r2SCAN+rVV10 run on lithium manganese phosphide (LiMn₄P₃) (I4̄m2) finished: mass density = 3.70 g cm⁻³, signed distance to the hull of all other phases (positive above) = 93 meV/atom, cohesive energy per atom = 3.82 eV/atom